Computed values

With r2SCAN+rVV10, we obtain for ZrGa2 (space group Cmmm) a calculated band gap of 0.0 eV.
With DFT-r2SCAN, we obtain for tetragonal Rh2Pd2Be3Al intermetallic (space group P4/mmm) a resistivity at 300 K of 5 μΩ cm.
With DFT-r2SCAN, we obtain for hexagonal silicon pyrophosphate (SiP2O7) (space group P6_3/m) a static dielectric constant of 6.
With DFT-r2SCAN, we obtain for monoclinic technetium zinc gallium silicide (Tc5ZnGa3Si6) (space group Cm) a magnetic moment of 0.0 μB/atom.
With DFT-r2SCAN, we obtain for monoclinic Sr2LaSbO6 (space group P2_1/c) a magnetic moment of 0.0 μB/atom.
With DFT-r2SCAN, we obtain for monoclinic thallium(I) selenite (Tl2SeO3) (space group Cm) an electronic permittivity of 4.61.
Calculations on Sr5Au4Te3 (space group P-3m1) with r2SCAN+rVV10 yield a formation energy of -1.4 eV/atom.
Calculations on cubic Fr2SiF6 (space group Fm-3m) with DFT-HSE06 yield a calculated least direct gap of 8.51 eV, a density of 5.00 g/cm³ and an energy above competing phases of -78 meV/atom.
Calculations on orthorhombic LiAlSiS4 (space group P222) with DFT-r2SCAN yield a volume of 21 Å³/atom.
With DFT-r2SCAN, we obtain for tetragonal HfCuSiAs (space group P4/nmm) a volume of 16 Å³/atom.
Calculations on SmAl3(BO3)4 (space group R32) (temperature: 300) with DFT-r2SCAN yield a lattice thermal conductivity in its best direction at 300 K by the Boltzmann equation in r2SCAN of 10.41 W/(m K), a mean lattice thermal conductivity with one isotope of each element at 300 K by the Boltzmann equation in r2SCAN of 10.46 W/(m K), a share of the heat-carrying phonons' scattering that is by four-phonon collisions at 300 K by the Boltzmann equation in r2SCAN of 7 %, a free path beyond which half of the heat is carried at 300 K by the Boltzmann equation in r2SCAN of 23.1 nm, a lattice thermal conductivity along a at 300 K by the Boltzmann equation in r2SCAN of 10.41 W/(m K) and a lattice thermal conductivity along b at 300 K by the Boltzmann equation in r2SCAN of 10.41 W/(m K).
Calculations on Hf2V3Os (space group R-3m) with time-dependent LDA yield a main peak of electron energy loss by TDDFT of 21.1 eV.
With DFT-r2SCAN, we obtain for rhombohedral LaGaO3 (space group R-3c) a density-of-states mass of the electrons of 0.49 mₑ, an electron mass in the lightest direction of 0.38 mₑ, an electron mass in the heaviest direction of 0.57 mₑ, an electrons' distance to the next band at their edge of 0.48 eV, a density-of-states mass of the holes of 7.75 mₑ and a hole mass in the lightest direction of 0.94 mₑ.
With DFT-r2SCAN, we obtain for CsCd2As2 (space group I4/mmm) a root-mean-square Fermi velocity of 4.08 10⁵ m/s and a ratio of the middle to the lowest plasma frequency of 1.7.
With DFT-r2SCAN, we obtain for Ba2BiPaO6 (space group R-3) an electrons' least distance to the next band, among the states near their edge of 0.44 eV, a holes' least distance to the next band, among the states near their edge of 1.19 eV, a distance from the electrons' edge to the other spin's of 0.00 eV and a distance from the holes' edge to the other spin's of 0.00 eV.
Calculations on Ra2CuScO4 (space group P4/mmm) with DFT-HSE06 yield a formation energy of -2.5 eV/atom.
With DFT-r2SCAN, we obtain for orthorhombic strontium lead fluoride (SrPbF5) (space group Cmcm) a formation energy of -3.1 eV/atom.
Calculations on monoclinic sodium scandium titanium oxide (NaScTi2O6) (space group Pc) with DFT-r2SCAN yield a formation energy of -3.3 eV/atom.
With r2SCAN+rVV10, we obtain for cubic ThBi3 intermetallic (space group Pm-3m) a formation energy of -0.4 eV/atom.
Measurements on Nd2Ti2O7 (P21/m) find a density of 5850 kg/m³. With DFT-r2SCAN, we obtain for tetragonal neodymium dititanate (Nd2Ti2O7) (space group I-42d) a density of 5.97 g/cm³ and an energy above competing phases of 44 meV/atom.
With Boltzmann equation in PET-MAD, on a structure that the potential relaxed and DFT didn't, we obtain for rhombohedral aluminum rhodium oxide (AlRhO3) (space group R-3) (temperature: 300, grain: 20) a share of the lattice thermal conductivity that is tunnelling between modes at 300 K by the Boltzmann equation in a learned potential of 1 %, a share of the heat-carrying phonons' scattering that is by four-phonon collisions at 300 K by the Boltzmann equation in a learned potential of 3 %, a free path beyond which half of the heat is carried at 300 K by the Boltzmann equation in a learned potential of 97.3 nm and a mean lattice thermal conductivity in grains of 20 nm at 300 K by the Boltzmann equation in a learned potential of 7.32 W/(m K).
Calculations on Ba2Sr2Hg (space group I4/mmm) with DFT-r2SCAN yield a density of 4.31 g/cm³ and a cohesive energy of 1.87 eV/atom.
With DFT-r2SCAN, we obtain for orthorhombic praseodymium rhenium osmium boride (PrReOsB2) (space group Fdd2) a density of 11.62 g/cm³ and a states at Fermi level of 0.498 per eV per atom.
Calculations on orthorhombic RbBr2F (space group Pmc2_1) with DFT-r2SCAN yield a calculated band gap of 2.4 eV.
With PET-OMAD, quasi-harmonic to first order (on a structure that the potential relaxed and DFT didn't), we obtain for hexagonal technetium antimonide (TcSb) (space group P6_3/mmc) a mean linear thermal expansion at 300 K by a learned potential of 5.6 10⁻⁶/K, a mean linear thermal expansion from 300 to 1000 K by a learned potential of 5.9 10⁻⁶/K, a mean Grüneisen parameter at 300 K by a learned potential of 1.26, a thermal expansion along a at 300 K by a learned potential of 4.2 10⁻⁶/K, a thermal expansion along b at 300 K by a learned potential of 4.2 10⁻⁶/K and a thermal expansion along c at 300 K by a learned potential of 8.5 10⁻⁶/K.
With r2SCAN+rVV10, we obtain for infinite-layer SrFeO2 an energy above competing phases of 72 meV/atom.
With DFT-r2SCAN, we obtain for beta-divanadium hydride (space group C2/m) a magnetic moment of 0.0 μB/atom.
Calculations on Li3Sb (space group Fm-3m) with a calculation of effective masses (r2SCAN on HSE06's structure, without spin-orbit coupling) yield a hole mass in the lightest direction of 0.36 mₑ, a hole mass in the heaviest direction of 0.36 mₑ, a holes' distance to the next band at their edge of 0.32 eV, an electrons' least distance to the next band, among the states near their edge of 2.24 eV and a holes' least distance to the next band, among the states near their edge of 0.00 eV.
With r2SCAN+rVV10, we obtain for tetragonal LiBaBi intermetallic (space group P4/nmm) a volume of 32 Å³/atom.
Calculations on monoclinic NbOBrCl (space group C2) with r2SCAN+rVV10 yield a density of 4.27 g/cm³ and a cohesive energy of 5.05 eV/atom.
Calculations on tetragonal Pd2AgAu intermetallic (space group I4/mmm) with isotropic Eliashberg theory in PBEsol yield a superconducting temperature by isotropic Eliashberg theory of 0.0 K.
Calculations on monoclinic Na5H(OH)4 (space group C2) with DFT-r2SCAN yield a calculated least direct gap of 4.89 eV.